First-principles data

| Crystal | Space group | System | Method | Remark | Result |
|---|---|---|---|---|---|
| amorphous In-Ga oxide (In:Ga = 2:1) | - | In atom (neighbours O at 2.09, 2.12, 2.18 and 2.21 Å; H at 1.81 Å; nearest metal Ga at 3.20 Å; 1.81 Å from the defect) at an O vacancy holding two H (charge 0; as two H on metals; the missing O was bonded to 2 In and 2 Ga; nearest metals In at 1.9 Å, Ga at 2.1 Å, In at 2.1 Å, Ga at 2.9 Å and Ga at 3.4 Å) | LAK on r2SCAN geometries | such values missed their lab check, which had only other elements; a learned potential made the glass; includes a lasting rearrangement of the glass | ¹¹⁵In quadrupolar coupling constant C_Q -167 MHz; quadrupole asymmetry parameter η 0.54 |
| TiN/AlN/TiN stack in short circuit ((0001)-oriented wurtzite film, Ti-terminated (111) electrodes) | - | 8 cation planes thick, rock-salt TiN strained to fit the film, abrupt single-domain model, with 1/3 N added for each outermost cation at its top interface, polarized toward the top interface | TASK on r2SCAN+rVV10 geometries | not checked against measurements | out-of-plane electric field in the film (negative when opposite to the polarization) 5.8 MV/cm |
| non-crystalline In–Ga–Zn oxide with [In]:[Ga]:[Zn] = 3:2:1 | - | O atom (bonded to 4 In at 2.12 to 2.31 Å), no defects, quench #7 | r²SCAN | such values missed their lab check; a learned potential made the glass | NQCC C_Q for ¹⁷O -1.90 MHz; quadrupole asymmetry parameter η 0.88 |
| cubic Sc2O3 | - | Zr_Sc, on Sc bonded to 6 O at 2.12 Å on average, magnetization 1 μB per cell at charge 0 and 0 μB per cell at charge -1 | r²SCAN | one charge is never the lowest (negative U); such energies were too low in their lab check | vertical optical transition energy for electron ionization at q = -1 0.98 eV; vertical emission energy for radiative hole capture at charge state -1 3.45 eV |
| the reaction MoF6* + Si* → MoF5* + SiF* on Mo(321) precovered with 5.4 Si per nm² | - | 1.11 nm² cell | harmonic transition-state theory on rev-vdW-DF2 | this method missed its lab check on clean surfaces' barriers; the barrier may be too low, as DFT didn't follow the whole path; DFT didn't follow the whole path; may be too fast, as any rise to the separated fragments isn't counted | log10 k_fwd (s⁻¹ per site, unit coverages) at 200 °C 7.3; log10 k_fwd (s⁻¹ per site, unit coverages) at 300 °C 8.2; log10 k_fwd (s⁻¹ per site, unit coverages) at 400 °C 8.9 |
| the reaction Ru(tmm)(CO)3(g) + 11 H2O(g) → Ru(s) + 7 CO2(g) + 14 H2(g) | - | tmm: trimethylenemethane | ωB97M-V with measured sublimation enthalpies | this method missed its lab check | enthalpy of reaction at 298 K 2.86 eV |
| monolayer In2SeTe2 in the α-In2Se3 structure with atomic sequence Te–In–Se–In–Te from bottom to top | - | coherent polarization reversal at fixed lattice | r2SCAN+rVV10 | not checked against measurements | barrier to ferroelectric switching 104.40 meV per 5-atom cell |
| gas-phase silylation reaction WBr5 + SiH2Cl2 → W(SiHCl2)Br4 + HBr | - | - | transition-state theory with Eckart tunneling on r2SCAN-D4//ωB97X-D3(BJ) | not checked against measurements; strong spin-orbit coupling is left out | log10 k at 100 °C (high-pressure limit, k in cm³ molecule⁻¹ s⁻¹) -30.2; log10 k at 200 °C (high-pressure limit, k in cm³ molecule⁻¹ s⁻¹) -27.0; log10 k at 300 °C (high-pressure limit, k in cm³ molecule⁻¹ s⁻¹) -24.9; log10 k at 400 °C (high-pressure limit, k in cm³ molecule⁻¹ s⁻¹) -23.4 |
| tetragonal GeO2 | - | Ba_Ge | DD-RSH-CAM | - | upper limit of the stable charge-state range 1 e; lowest thermodynamically stable charge state -2 e |
| the first transition state in the aqueous cleavage of the Si-Si bond of SiF3-Si(SiH3)2GeH3 (a cluster model of SiGe) by water | - | 3 further explicit waters, in pure water, associative path; at this point: Si-O forms and H transfer | ωB97M-V/SMD//B3LYP-D4 | - | WBI(Si–Si_leaving) 0.88; net atomic charge of the silicon centre from intrinsic atomic orbitals 1.70 e; net atomic charge of the leaving Si from IAO population analysis -0.24 e; Wiberg bond index of the forming Si–O bond 0.25 |
| trivalent Si (one dangling bond, neighbors Ge, O and Si) near the interface between SiO2 and (001)-oriented Si0.5Ge0.5 epitaxially strained to Si | - | 0.7 Å into the Si0.5Ge0.5 from interface 2, total charge 0, reaction: Si-H + HF → Si-F + H2 | HSE | one path at one site in one model; the products have a lower arrangement; not checked against measurements | final-state energy relative to the isolated neutral passivated site and gas-phase HF -0.11 eV |
| TaC | Fm-3m | freestanding 1.93-nm-thick (111)-oriented thin film, 15 atomic planes thick, tantalum outermost on each side | RPBE on rescaled r2SCAN geometries | - | DOS at E_F 0.410 states/(eV atom) |
| otherwise H-passivated (110) surface of Si | - | band of the Si-H stretch of SiH bonded to three Si (2 modes per cell) at the reacting site after the step Ga(CH3)3(g) → Ga(CH3)2* + CH3* (at two bonded surface atoms (bare Si and bare Si)), 1.3 nm² surface cell | r2SCAN+rVV10 | the product may have lower forms | position of the band's lowest-lying mode in the harmonic approximation 2116 cm⁻¹; position of the band's highest-lying mode in the harmonic approximation 2142 cm⁻¹ |
| amorphous SiO2 with 4.1 F/nm² | - | etch step (*O)3SiF + H(g) → (*O)2SiHF + *O• (H• breaking the Si-O back bond, from the Si side), Si site, starting bonds (Å): F 1.56, O 1.61, O 1.62, O 1.63, cell 1.45 nm² | r2SCAN+rVV10 | one patch of a glass that a learned potential made; one site of one small amorphous model; the surface is metastable, as it has a lower form | silicon-hydrogen distance in the transition-state geometry, for the bond that forms 1.52 Å; Si-O separation at the saddle point (bond broken in the reaction) 2.09 Å; lower limit of the imaginary vibrational frequency at the transition state 444 cm⁻¹ |
| dissociation of adsorbed NHN into adsorbed NH and N on Rh(100) | - | - | harmonic transition-state theory on RPBE//rev-vdW-DF2 | - | log10 k_f(200 °C) in s⁻¹ 5.0; log10 k_f(300 °C) in s⁻¹ 6.4; log10 k_f(400 °C) in s⁻¹ 7.5; log10 of the reverse rate coefficient in s⁻¹ per surface site at 300 °C, for unit coverages of the reacting species -1.9 |
| a single P adatom on monolayer 1T-SnS2 | - | - | transition-state theory on HSE06//r2SCAN+rVV10 with r2SCAN+rVV10's prefactor | the same calculation in r2SCAN+rVV10 missed its lab check on barriers | hopping rate per path in the easiest direction at 25 °C 8.7e+07 s⁻¹; hopping rate per path in the easiest direction at 100 °C 9.1e+08 s⁻¹; hopping rate per path in the easiest direction at 250 °C 1.3e+10 s⁻¹; hopping rate per path in the easiest direction at 400 °C 5.9e+10 s⁻¹ |
| Al3Pd2 | P-3m1 | free-standing [2-1-10] nanowire (d = 0.76 nm), 12 atoms per unit cell, composition Al7Pd5, T = 300 K, transport along the wire axis | r²SCAN | not checked against measurements; partly reconstructed from the ideal cut | conductance in the ballistic limit (Fermi energy shifted by -0.2 eV) 2.19 G₀; conductance in the ballistic limit (Fermi energy shifted by -0.1 eV) 2.45 G₀; conductance in the ballistic limit (Fermi energy shifted by +0.1 eV) 3.40 G₀; conductance in the ballistic limit (Fermi energy shifted by +0.2 eV) 2.85 G₀ |
| amorphous In-Zn-O with In:Zn = 1:2 | - | O atom (neighbours Zn at 1.93 Å (which has 4 O), In at 2.05 Å (5 O), In at 2.13 Å (6 O); 3.23 Å from the defect) at an O vacancy (charge +2; the missing O was bonded to 3 Zn; nearest metals Zn at 2.1 Å, Zn at 2.2 Å, Zn at 2.8 Å, Zn at 2.8 Å and Zn at 3.2 Å) | LAK on r2SCAN geometries | such values missed their lab check; a learned potential made the glass | NQCC C_Q for ¹⁷O 2.99 MHz; quadrupole asymmetry parameter η 0.59 |
| hydrolysis of the Si–C bond in Si(OH)3-CH2Si(OH)3 (a cluster model of SiC or SiCO) by water in aqueous solution | - | in pure water, 3 extra waters treated explicitly, direct reaction without adduct formation, not the most favorable pathway found | PBE0-D3(BJ)/SMD//B3LYP-D4 | this method missed its lab check | maximum Gibbs energy rise from the reactants or any minimum to a later transition state at 25 °C 175.3 kJ/mol |
| homogeneous gas reaction in which GaH2(C2H5) and AlH3 swap ligands to yield GaH3 and AlH2(C2H5) | - | - | CCSD(T)//ωB97X-D3(BJ) | not checked against measurements | reaction enthalpy ΔH_r (298 K) -2.2 kJ/mol |
| (2×2)-O_fcc/Ir(111) at θ_O = 0.25 | - | C atom (in C3CoNO4; bonded to O, and to O and Ir of the surface) of reacted Co(CO)3(NO) (split into C2CoNO3 (on Ir) and CO (on Ir and O)), surface coverage 0.98 nm⁻² | RPBE ΔSCF on r2SCAN+rVV10 geometries | its lab check passed, but had no case like this; other products may be lower | C 1s binding energy (referenced to the Fermi level, calibrated to one measured line) 286.44 eV |
| ordered Hf0.5Zr0.5O2 | Pc | nearest-neighbor Al_Zr–F_O pair, polar orthorhombic phase, Hf and Zr in alternate (001) planes, charge +1, spin 1/2, on the O site with 2 Hf and 1 Zr at a mean 2.11 Å, about C1 symmetry, nucleus: O with 1 Al at 1.89 Å, 1 Hf at 2.30 Å and 1 Zr at 2.60 Å, with the most spin | PBEsol on HSE06 geometries | a lower, rearranged state exists | Fermi contact hyperfine coupling a_iso of ¹⁷O -30.1 MHz; anisotropic part b of the ¹⁷O hyperfine interaction (A∥ = a_iso + 2b) -87.2 MHz; ¹⁷O nuclear quadrupole coupling e²Qq/h -8.30 MHz; Voronoi spin population of the atom 0.574 electrons |
| non-crystalline In–Ga–Zn oxide with [In]:[Ga]:[Zn] = 1:3:6 | - | Ga atom (bonded to 4 O; 3.42 Å from the defect) at an O vacancy holding one H (charge -1; as H on metal; the missing O was bonded to 2 Ga and 2 Zn; nearest metals Zn at 1.8 Å, Zn at 2.2 Å, Ga at 2.7 Å, Ga at 3.1 Å and Ga at 3.4 Å) | r²SCAN | not checked against measurements; a learned potential made the glass; it may ionize in a larger cell; metals trap two of the electrons, and in HSE06 such forms are almost never as stable as charge +1; without the cell's charged background, about 0.2 eV higher per unit of positive charge; with the core hole its sign may differ | initial-state ΔBE(Ga 1s) vs. the Ga mean in the defect-free film -0.21 eV; initial-state ΔBE(Ga 1s) vs. the same atom without the defect -0.24 eV |
| Cl transport along the coincidence interface of Rh(111) with β-Si3N4(0001) | - | coincidence-site match of 25:3 surface cells, θ = 30°, Si3N4 strain 2%, 2% | RPBE | the same calculation in r2SCAN missed its lab check; an idealized interface | migration energy of the Cl–vacancy pair on Rh sites along [-101] 2.98 eV; migration energy of the Cl–vacancy pair on Rh sites along [1-21] 2.98 eV; energy barrier for Cl interstitial or interstitialcy migration along [-101] 2.59 eV; energy barrier for Cl interstitial or interstitialcy migration along [1-21] 2.59 eV |